Computed values

| compound | method | remark | log10 of the reverse rate constant in s⁻¹ at 300 °C, per site at unit coverages |
|---|---|---|---|
| SiHCH3* → SiCH3* + H* on Ru(0001) | harmonic transition-state theory on r2SCAN+rVV10//rev-vdW-DF2 | the same calculation in rev-vdW-DF2 missed its lab check on barriers | 10.8 |
| the reaction CNH2* → NH2* + C* on Si-terminated tetragonal MoSi2(112) | harmonic transition-state theory on optB88-vdW//rev-vdW-DF2 | the same calculation in rev-vdW-DF2 missed its lab check on barriers; the surface itself rearranges | -0.4 |
| the reaction MoO((CH3)3CN)* → Mo((CH3)3CN)* + O* on Mo(110) | harmonic transition-state theory on RPBE//rev-vdW-DF2 | a bond is so stretched that an adsorbate may be little more than its pieces; a ligand is bound by another atom than usual; the saddle has no imaginary mode on a rigid slab; the barrier may be too low, as DFT didn't follow the whole path; an earlier saddle may be higher | 7.8 |